Calculations on the Pu1 Ru2 Si2 (100) surface (I4/mmm) (d_slab = 6.1 Å) with PET-OMat-S (machine-learned potential) yield a specific surface energy of 2.33 J m⁻².
With HSE06, we obtain for a neutral Mo-site vacancy in gamma-Na₂MoO₄ (supercell of 28 atoms) a calculated largest spacing between adjacent energy levels near the Fermi level of 4.687 eV and a calculated HOMO-LUMO gap of 4.687 eV. Measurements on undoped Na2MoO4 (Fd-3m) find an optical gap of 4.57 eV (absorption edge from [F(R)hv]^2 plot, UV-Vis diffuse reflectance).
Calculations on a neutral S-site vacancy (site 3 of 5) in Pb7 S5 Se1 Te1 (Cm) (42-atom cell, μi = μi(pure element)) with optPBE-vdW (remark: doubtful: it includes the strain energy of another functional's geometry) yield an E_form of 2.36 eV.
Calculations on an atomically thin sheet of S1 Se1 Zr1 (P2/m) (4 ML) with rVV10 yield a CBM effective mass of 0.40 m_e.
With BEEF-vdW, we obtain for the Ba1 Ge2 Ni1 Sn1 (100) surface (I4mm) (d_slab = 4.6 Å) (remark: doubtful: it includes the strain energy of another functional's geometry) a specific surface energy of 0.59 J m⁻².
With HSE06, we obtain for neutral antisite S on the Cd sublattice in Cd1 Pb2 S1 Se2 (I4mm) (supercell of 30 atoms) a calculated largest spacing between adjacent energy levels near the Fermi level of 1.027 eV and a calculated HOMO-LUMO gap of 0.000 eV.
Calculations on Ba1 Cu1 Sc1 Se3 (P2₁/m) with PET-MAD-S 1.6 (machine-learned potential) (remark: without LO-TO splitting) yield a maximum zone-center phonon frequency (no LO-TO splitting) of 259 1/cm.
With r2SCAN+D3(BJ), we obtain for an atomically thin sheet of S3 Sb4 Te3 (P2/m) (3 ML) (remark: doubtful) a cleavage energy Ecl of 0.29 J m⁻².
With HSE06, we obtain for Mn substituting for Fe in Sr2FeNiO6 (Fm-3m) (1 in 4) (remark: doubtful: it includes the strain energy of another functional's geometry) an energy of substitution of -0.69 eV.
Calculations on Ba1 Ga2 Mg1 Zn1 (I4̄m2) with LDA (remark: doubtful: it includes the strain energy of another functional's geometry) yield a formation energy from the elements of -0.34 eV per atom.
Calculations on Co-site Fe in Co1 Mn1 Sn4 (C2/m) (substituted fraction x = 1/4) with r2SCAN (remark: doubtful) yield an energy of substitution of 0.24 eV.
With LDA, we obtain for F-site O in F2 H1 Li1 (R3̄m) (substituted fraction x = 1/16) a total magnetization of the cell of 1 μ_B and a largest on-site spin moment of 0.806 μ_B.
With SevenNet-0+D3(BJ) (machine-learned potential), we obtain for O6 Sb2 Zn3 (P2₁/c) an atomic volume of 15.6 Å³ per atom.
Calculations on the (100) surface of MgHg2Te3 (Cmc21) (20.6 Å film) with LDA yield a calculated smallest valence-to-conduction band gap at the same k-point of 0.768 eV.
With PBEsol+DMFT, we obtain for MnFe5Ni6 (C2/m) a maximum PM-phase persistent d-shell moment of 2.973 μ_B and a maximum instantaneous local moment of a d shell of 3.290 μ_B.
Calculations on S-site Bi (3-fold site) in a sheet of S3 Sc2 (substituted fraction x = 1/21) with TPSS (remark: doubtful: it includes the strain energy of another functional's geometry) yield an energy of substitution of 3.78 eV.
With HSE06, we obtain for Al1 Au3 Mn2 (P4mm) an electronic DOS in a window of about ±0.4 eV centered on the Fermi energy of 0.220 states/eV per atom, a spin polarization near EF of 5.93 % and a largest on-site spin moment of 4.449 μ_B.
With TASK, we obtain for the Bi1 Ga1 Pd2 Ti2 (110) surface (I4̄2d) (d_slab = 4.3 Å) an E_vac − E_CBM of 3.83 eV.
With BEEF-vdW, we obtain for Ag4CuAuV2Te8 (I-4m2) a median ħω of optical transitions of 2.652 eV.
Calculations on KNa2P (Fm-3m) with HSE12s yield a calculated electronic band gap of 1.68 eV.
With HSE12s, we obtain for neutral antisite Sc on the Ir sublattice in Cu1 Ir2 Sc3 (P4/mmm) (supercell of 24 atoms) an electronic DOS in a window of about ±0.4 eV centered on the Fermi energy of 0.400 states/eV per atom.
With HSE06, we obtain for Ta-site Mn in S2 Ta1 (R3̄m) (substituted fraction x = 1/8) (remark: doubtful) a total magnetization of the cell of 4.832 μ_B.
Calculations on the (100) surface of Ge4Si (C2/m) (17.2 Å film, hydrogen-capped) with vdW-DF (remark: doubtful: it includes the strain energy of another functional's geometry) yield an E_surf with the bulk solid and H₂ molecules as reference states of 0.457 J m⁻².
With r2SCAN, we obtain for the Ni2 Rh1 Te6 (101̄0) surface (P3̄1m) (d_slab = 5.8 Å) a specific surface energy of 0.67 J m⁻².